amorphous ternary oxide containing indium and gallium in a mole ratio of 1 to 5, O atom (bonded to 3 Ga; 2.46 Å from the defect) at interstitial H (charge -1; as a hydroxyl; nearest metals Ga at 2.4 Å, Ga at 2.5 Å, Ga at 2.5 Å, Ga at 2.7 Å and Ga at 2.8 Å); LAK on r2SCAN geometries (remark: such values missed their lab check; a learned potential made the glass; metals trap two of the electrons, and in HSE06 such forms are almost never as stable as charge +1); quadrupole coupling C_Q of ¹⁷O 3.71 MHz
amorphous ternary oxide containing gallium and zinc in a mole ratio of 1 to 5, O atom (bonded to 1 Ga and 3 Zn; 3.58 Å from the defect) at an O vacancy holding two H (charge +2; as one H on metal and a hydroxyl; the missing O was bonded to 2 Ga and 1 Zn; nearest metals Ga at 1.7 Å, Zn at 2.0 Å, Ga at 2.9 Å, Zn at 3.0 Å and Ga at 3.3 Å); LAK on r2SCAN geometries (remark: such values missed their lab check; a learned potential made the glass); quadrupole coupling C_Q of ¹⁷O 2.02 MHz
amorphous In-Ga-Zn oxide (In:Ga:Zn = 5:1:6), O atom (bonded to 2 In and 2 Zn; 3.63 Å from the defect) at an O vacancy holding one H (charge +1; as H on metal; the missing O was bonded to 3 In and 1 Zn; nearest metals Zn at 2.0 Å, In at 2.3 Å, In at 2.4 Å, In at 2.8 Å and In at 2.8 Å); HSE06 on r2SCAN geometries (remark: such values missed their lab check; a learned potential made the glass); quadrupole coupling C_Q of ¹⁷O 2.74 MHz
InGaZnO4 in the amorphous phase, O atom (bonded to 1 In, 1 Ga and 1 Zn; 2.83 Å from the defect) at an O vacancy holding one H (charge -1; as H on metal; the missing O was bonded to 2 Ga and 1 Zn; nearest metals Ga at 1.5 Å, Ga at 1.5 Å, Zn at 2.0 Å, Zn at 3.8 Å and In at 3.8 Å); r2SCAN meta-GGA (remark: such values missed their lab check; a learned potential made the glass; metals trap two of the electrons, and in HSE06 such forms are almost never as stable as charge +1); quadrupole coupling C_Q of ¹⁷O 4.27 MHz; field-gradient asymmetry η 0.59
amorphous In-Ga-Zn-O (In:Ga:Zn = 1:3:2), O atom (bonded to 1 Ga and 3 Zn; 2.83 Å from the defect) at an O vacancy holding one H (charge -1; as H on metal; the missing O was bonded to 2 Ga and 2 Zn; nearest metals Ga at 1.8 Å, Zn at 2.2 Å, Ga at 2.4 Å, Zn at 3.3 Å and Ga at 3.6 Å); HSE06 on r2SCAN geometries (remark: such values missed their lab check; a learned potential made the glass; metals trap two of the electrons, and in HSE06 such forms are almost never as stable as charge +1); quadrupole coupling C_Q of ¹⁷O 2.62 MHz
amorphous ternary oxide containing indium and zinc in a mole ratio of 1 to 1, O atom (bonded to 4 Zn; 3.01 Å from the defect) at interstitial H (charge -1; as H on metal; nearest metals Zn at 1.7 Å, Zn at 1.8 Å, Zn at 2.8 Å, Zn at 3.1 Å and In at 3.5 Å); HSE06 on r2SCAN geometries (remark: such values missed their lab check; a learned potential made the glass; usually not the lowest form at this charge); quadrupole coupling C_Q of ¹⁷O 2.66 MHz
amorphous ternary oxide containing gallium and zinc in a mole ratio of 1 to 2, O atom (bonded to 1 Ga and 2 Zn; 3.94 Å from the defect) at an O vacancy (charge +2; the missing O was bonded to 1 Ga and 2 Zn; nearest metals Zn at 2.4 Å, Ga at 2.4 Å, Zn at 3.0 Å, Zn at 3.2 Å and Zn at 3.5 Å); LAK on r2SCAN geometries (remark: such values missed their lab check; a learned potential made the glass); quadrupole coupling C_Q of ¹⁷O 3.68 MHz
amorphous ternary oxide containing indium and zinc in a mole ratio of 5 to 1, O atom (bonded to 2 In and 1 Zn at 1.99 to 2.09 Å), melt-quench model no. 3, without defects; r2SCAN with semicore states (remark: such values missed their lab check; a learned potential made the glass); quadrupole coupling C_Q of ¹⁷O 3.58 MHz
Ga2O3 in the amorphous phase, O atom (bonded to 3 Ga; 3.15 Å from the defect) at interstitial H (charge +1; as a hydroxyl; nearest metals Ga at 2.4 Å, Ga at 2.5 Å, Ga at 2.7 Å, Ga at 3.0 Å and Ga at 3.5 Å); LAK on r2SCAN geometries (remark: such values missed their lab check; a learned potential made the glass; includes a lasting rearrangement of the glass); quadrupole coupling C_Q of ¹⁷O 5.65 MHz
amorphous In-Ga-Zn-O (In:Ga:Zn = 2:1:3), O atom (bonded to 1 In, 1 Ga and 2 Zn; 2.86 Å from the defect) at interstitial H (charge -1; as H on metal; nearest metals In at 1.8 Å, Ga at 1.9 Å, Zn at 2.5 Å, Zn at 3.2 Å and In at 3.3 Å); r2SCAN meta-GGA (remark: such values missed their lab check; a learned potential made the glass; usually not the lowest form at this charge; includes a lasting rearrangement of the glass); quadrupole coupling C_Q of ¹⁷O -2.42 MHz; field-gradient asymmetry η 0.61
amorphous In-Ga-Zn-O (In:Ga:Zn = 3:2:1), O atom (bonded to 2 In and 1 Zn at 1.97 to 2.11 Å), melt-quench model no. 4, without defects; LAK on r2SCAN geometries (remark: such values missed their lab check; a learned potential made the glass); quadrupole coupling C_Q of ¹⁷O 4.15 MHz
amorphous ternary oxide containing gallium and zinc in a mole ratio of 5 to 1, O atom (bonded to 2 Ga and 2 Zn at 1.88 to 2.08 Å), melt-quench model no. 8, without defects; LAK on r2SCAN geometries (remark: such values missed their lab check; a learned potential made the glass); quadrupole coupling C_Q of ¹⁷O -2.92 MHz
amorphous ternary oxide containing indium and zinc in a mole ratio of 1 to 5, O atom (bonded to 4 Zn; 3.15 Å from the defect) at an O vacancy holding one H (charge +1; as H on metal; the missing O was bonded to 4 Zn; nearest metals Zn at 1.9 Å, Zn at 2.0 Å, Zn at 2.2 Å, Zn at 2.3 Å and Zn at 2.7 Å); r2SCAN meta-GGA (remark: such values missed their lab check; a learned potential made the glass); quadrupole coupling C_Q of ¹⁷O 3.07 MHz; field-gradient asymmetry η 0.66
amorphous In-Zn oxide (In:Zn = 1:3), O atom (bonded to 5 Zn at 2.00 to 2.19 Å), defect-free, quenched sample 7; r2SCAN with semicore states (remark: such values missed their lab check; a learned potential made the glass); quadrupole coupling C_Q of ¹⁷O 1.57 MHz
amorphous ternary oxide containing gallium and zinc in a mole ratio of 1 to 1, O atom (bonded to 3 Zn; to 1 Ga and 2 Zn without the defect; 1.54 Å from the defect) at interstitial H (charge -1; as a hydroxyl; nearest metals Zn at 2.2 Å, Zn at 2.3 Å, Zn at 2.4 Å, Zn at 2.5 Å and Zn at 2.8 Å); r2SCAN meta-GGA (remark: such values missed their lab check; a learned potential made the glass; metals trap two of the electrons; includes a lasting rearrangement of the glass); quadrupole coupling C_Q of ¹⁷O 2.83 MHz; field-gradient asymmetry η 0.46
amorphous In-Ga-Zn-O (In:Ga:Zn = 4:1:1), O atom (bonded to 3 In and 1 Zn at 1.93 to 2.48 Å), melt-quench model no. 7, without defects; r2SCAN with semicore states (remark: such values missed their lab check; a learned potential made the glass); quadrupole coupling C_Q of ¹⁷O 3.25 MHz
amorphous Ga-Zn oxide (Ga:Zn = 2:1), O atom (bonded to 2 Ga and 1 Zn; 2.90 Å from the defect) at interstitial H (charge -1; as H on metal; nearest metals Ga at 1.5 Å, Zn at 2.2 Å, Ga at 2.7 Å, Ga at 3.2 Å and Zn at 3.7 Å); LAK on r2SCAN geometries (remark: such values missed their lab check; a learned potential made the glass; usually not the lowest form at this charge); quadrupole coupling C_Q of ¹⁷O 4.47 MHz
amorphous ternary oxide containing indium and zinc in a mole ratio of 1 to 2, O atom (bonded to 1 In and 3 Zn; 3.41 Å from the defect) at interstitial H (charge -1; as H on metal; nearest metals Zn at 1.6 Å, Zn at 1.7 Å, In at 2.8 Å, Zn at 2.8 Å and Zn at 3.3 Å); r2SCAN meta-GGA (remark: such values missed their lab check; a learned potential made the glass; usually not the lowest form at this charge); quadrupole coupling C_Q of ¹⁷O 1.00 MHz; field-gradient asymmetry η 0.78
amorphous In-Ga-Zn oxide (In:Ga:Zn = 2:1:1), O atom (bonded to 4 In; 3.47 Å from the defect) at two interstitial H from a split H2 (charge 0; as one H on metal and a hydroxyl; the metals nearest to either H are In at 1.7 Å, Zn at 2.5 Å, Ga at 2.6 Å, In at 2.6 Å and Ga at 3.0 Å); LAK on r2SCAN geometries (remark: such values missed their lab check; a learned potential made the glass; the structure isn't a minimum in HSE06; the sign means little, as η is near 1); quadrupole coupling C_Q of ¹⁷O -2.40 MHz
amorphous In-Ga-Zn-O (In:Ga:Zn = 3:1:1), O atom (bonded to 2 In, 1 Ga and 1 Zn; 2.54 Å from the defect) at an O vacancy with one H 2.2 Å away (charge -1; as H on metal; the missing O was bonded to 2 In and 1 Zn; the metals nearest to the vacant site are In at 1.6 Å, Zn at 1.7 Å, In at 2.4 Å, Ga at 3.3 Å and In at 3.5 Å); r2SCAN meta-GGA (remark: such values missed their lab check; a learned potential made the glass; it may ionize in a larger cell; metals trap two of the electrons, and in HSE06 such forms are almost never as stable as charge +1); quadrupole coupling C_Q of ¹⁷O -3.35 MHz; field-gradient asymmetry η 0.53
amorphous In-Ga-Zn-O (In:Ga:Zn = 1:4:1), O atom (bonded to 1 In and 2 Ga; 2.69 Å from the defect) at an O vacancy holding one H (charge +1; as H on metal; the missing O was bonded to 3 Ga; nearest metals Ga at 1.8 Å, Ga at 2.0 Å, Ga at 2.5 Å, Ga at 3.4 Å and In at 3.6 Å); LAK on r2SCAN geometries (remark: such values missed their lab check; a learned potential made the glass); quadrupole coupling C_Q of ¹⁷O 4.65 MHz
amorphous In-Ga-Zn-O (In:Ga:Zn = 10:1:1), O atom (bonded to 3 In; 3.05 Å from the defect) at an O vacancy holding one H (charge -1; as H on metal; the missing O was bonded to 3 In and 1 Ga; nearest metals In at 1.8 Å, Ga at 1.9 Å, In at 2.4 Å, In at 2.8 Å and In at 3.4 Å); LAK on r2SCAN geometries (remark: such values missed their lab check; a learned potential made the glass; it may ionize in a larger cell; metals trap two of the electrons, and in HSE06 such forms are almost never as stable as charge +1); quadrupole coupling C_Q of ¹⁷O 4.06 MHz
amorphous In-Ga oxide (In:Ga = 1:1), O atom (bonded to 1 In and 2 Ga at 1.85 to 2.17 Å), defect-free, quenched sample 6; LAK on r2SCAN geometries (remark: such values missed their lab check; a learned potential made the glass); quadrupole coupling C_Q of ¹⁷O 3.61 MHz
amorphous In-Ga-Zn oxide (In:Ga:Zn = 1:3:6), O atom (bonded to 1 In and 3 Zn; 2.73 Å from the defect) at an O vacancy with one H 4.2 Å away (charge -1; as H on metal; the missing O was bonded to 1 Ga and 3 Zn; the metals nearest to the vacant site are Zn at 1.4 Å, Zn at 1.4 Å, Zn at 1.6 Å, Zn at 3.4 Å and Zn at 3.4 Å); r2SCAN meta-GGA (remark: such values missed their lab check; a learned potential made the glass; metals trap two of the electrons, and in HSE06 such forms are almost never as stable as charge +1); quadrupole coupling C_Q of ¹⁷O 2.40 MHz; field-gradient asymmetry η 0.36
amorphous In-Zn oxide (In:Zn = 2:1), O atom (bonded to 3 In and 1 Zn; 3.06 Å from the defect) at an O vacancy (charge +2; the missing O was bonded to 4 In and 1 Zn; nearest metals In at 2.3 Å, In at 2.3 Å, Zn at 2.4 Å, In at 2.4 Å and In at 2.5 Å); LAK on r2SCAN geometries (remark: such values missed their lab check; a learned potential made the glass); quadrupole coupling C_Q of ¹⁷O -3.15 MHz
amorphous ternary oxide containing indium and gallium in a mole ratio of 3 to 1, O atom (bonded to 3 In; to 4 In without the defect; 3.25 Å from the defect) at interstitial H (charge +1; as a hydroxyl; nearest metals In at 2.7 Å, In at 2.7 Å, In at 2.8 Å, Ga at 3.1 Å and In at 3.5 Å); LAK on r2SCAN geometries (remark: such values missed their lab check; a learned potential made the glass); quadrupole coupling C_Q of ¹⁷O 3.81 MHz
amorphous In-Ga-Zn-O (In:Ga:Zn = 1:1:2), O atom (bonded to 1 In, 1 Ga and 1 Zn; 2.66 Å from the defect) at an O vacancy with one H 4.3 Å away (charge -1; as H on metal; the missing O was bonded to 2 In and 2 Zn; the metals nearest to the vacant site are In at 1.7 Å, Zn at 1.9 Å, Zn at 2.0 Å, Zn at 2.6 Å and Zn at 3.3 Å); LAK on r2SCAN geometries (remark: such values missed their lab check; a learned potential made the glass; it may ionize in a larger cell; metals trap two of the electrons, and in HSE06 such forms are almost never as stable as charge +1; includes a lasting rearrangement of the glass); quadrupole coupling C_Q of ¹⁷O 4.53 MHz
amorphous In-Ga-Zn-O (In:Ga:Zn = 1:1:4), O atom (bonded to 2 In, 1 Ga and 1 Zn; 2.89 Å from the defect) at an O vacancy with one H 3.6 Å away (charge -1; as H on metal; the missing O was bonded to 2 In and 2 Zn; the metals nearest to the vacant site are In at 1.8 Å, In at 2.1 Å, Zn at 2.3 Å, Zn at 2.4 Å and In at 3.5 Å); LAK on r2SCAN geometries (remark: such values missed their lab check; a learned potential made the glass; it may ionize in a larger cell; metals trap two of the electrons, and in HSE06 such forms are almost never as stable as charge +1); quadrupole coupling C_Q of ¹⁷O -1.74 MHz
amorphous In-Ga-Zn-O (In:Ga:Zn = 1:2:1), O atom (bonded to 2 Ga at 1.79 to 1.87 Å), melt-quench model no. 5, without defects; LAK on r2SCAN geometries (remark: such values missed their lab check; a learned potential made the glass); quadrupole coupling C_Q of ¹⁷O -5.02 MHz
amorphous ternary oxide containing indium and gallium in a mole ratio of 2 to 1, O atom (bonded to 1 In and 2 Ga; 3.83 Å from the defect) at interstitial H (charge -1; as a hydroxyl; nearest metals Ga at 2.4 Å, In at 2.5 Å, In at 2.6 Å, In at 2.6 Å and In at 2.9 Å); LAK on r2SCAN geometries (remark: such values missed their lab check; a learned potential made the glass; it may ionize in a larger cell; metals trap two of the electrons, and in HSE06 such forms are almost never as stable as charge +1); quadrupole coupling C_Q of ¹⁷O 4.69 MHz
amorphous In-Ga-Zn-O (In:Ga:Zn = 5:1:3), O atom (bonded to 3 In and 1 Zn; 3.12 Å from the defect) at interstitial H (charge -1; as a hydroxyl; nearest metals Zn at 2.3 Å, In at 2.6 Å, Ga at 2.8 Å, In at 2.9 Å and Zn at 3.0 Å); r2SCAN meta-GGA (remark: such values missed their lab check; a learned potential made the glass; it may ionize in a larger cell; metals trap two of the electrons, and in HSE06 such forms are almost never as stable as charge +1); quadrupole coupling C_Q of ¹⁷O -2.00 MHz; field-gradient asymmetry η 0.79